Calculated properties

compound, symmetry, functional, result
P63/mmc PtSn(10-10) on Fm-3m Co2MnSi(110), -, r²SCAN+rVV10, work of separation per unit area 2.59 J/m^2; minimum interfacial distance 2.41 Å; V_CPD -0.203 eV
monoclinic NbCuTe2, "P21/m, no. 11", r2SCAN meta-GGA, calculated density 7.53 g/cm3; energy above the convex hull of competing phases 24 meV atom⁻¹; cohesion energy 4.12 eV per atom; total DOS at the Fermi energy 0.34 per eV per atom
cubic Al (100) on top of orthorhombic Sb2S3 (100), -, r²SCAN+rVV10, minimum interfacial distance 2.27 Å; interfacial dipole shift -0.0933 eV
"cubic Li (100) on top of tetragonal Hf3Ge (100), lattice match 2", -, r²SCAN+rVV10, work of separation per unit area 1.91 J/m^2; minimum interfacial distance 2.54 Å; V_CPD -1.15 eV